Simulation summary

Q: What does DFT (r2SCAN) give for Ba3EuPa2O9 (C2)?
A: The Ba 5p orbital occupancy per atom is 5.8, the band center ε_5p − E$_{VBM}$ of occupied Ba states is -14.64 eV, the Eu 5d orbital occupancy per atom is 1.0, the band center ε_5d − E$_{VBM}$ of occupied Eu states is -5.42 eV, the Eu 4f orbital occupancy per atom is 6.8 and the band center ε_4f − E$_{VBM}$ of occupied Eu states is -0.18 eV.

Q: What does DFT (r2SCAN) give for tetragonal MgHfIrIn (No. 99)?
A: The In 5p orbital occupancy per atom is 2.6 and the occupied In 5p band center relative to the Fermi level is -3.19 eV.

Task: estimate the r2SCAN+rVV10 result for monoclinic C$_{13}$H$_{14}$BrNO (No. 4).
Answer: N 2p orbital occupancy per atom 3.2, band center ε_2p − E$_{VBM}$ of occupied N states -5.65 eV, Br 4p orbital occupancy per atom 5.0 and band center ε_4p − E$_{VBM}$ of occupied Br states -2.78 eV

Task: estimate the DFT (r2SCAN) result for RhSbO4 (Cmmm).
Answer: Rh 4d orbital occupancy per atom 7.2, occupied Rh 4d band center relative to the Fermi level -2.75 eV, Sb 5s orbital occupancy per atom 0.7, occupied Sb 5s band center relative to the Fermi level -10.21 eV, Sb 5p orbital occupancy per atom 1.1 and occupied Sb 5p band center relative to the Fermi level -6.98 eV

Q: What does DFT (r2SCAN) give for trigonal K$_{3}$RhV$_{2}$O$_{8}$ (No. 164)?
A: The O 2p orbital occupancy per atom is 4.9 and the band center ε_2p − E$_{VBM}$ of occupied O states is -3.29 eV.

Q: What does r2SCAN+rVV10 give for monoclinic Cs$_{3}$HoEr$_{2}$S$_{6}$ (No. 12)?
A: The Cs 5p orbital occupancy per atom is 5.9, the band center ε_5p − E$_{VBM}$ of occupied Cs states is -8.07 eV, the Ho 5d orbital occupancy per atom is 1.8, the Er 5d orbital occupancy per atom is 1.8, the S 3p orbital occupancy per atom is 4.9 and the band center ε_3p − E$_{VBM}$ of occupied S states is -1.45 eV.

Q: What does r2SCAN+rVV10 give for monoclinic CaSiSe$_{3}$ (No. 14)?
A: The Si 3p orbital occupancy per atom is 2.3, the Se 4p orbital occupancy per atom is 4.8 and the band center ε_4p − E$_{VBM}$ of occupied Se states is -2.22 eV.

Q: What does DFT (r2SCAN) give for tetragonal Sc$_{4}$Pd$_{5}$Pt$_{4}$ (No. 87)?
A: The Sc 3d orbital occupancy per atom is 1.7, the occupied Sc 3d band center relative to the Fermi level is -2.92 eV, the Pd 4d orbital occupancy per atom is 9.3, the occupied Pd 4d band center relative to the Fermi level is -3.31 eV, the Pt 5d orbital occupancy per atom is 9.0 and the occupied Pt 5d band center relative to the Fermi level is -3.16 eV.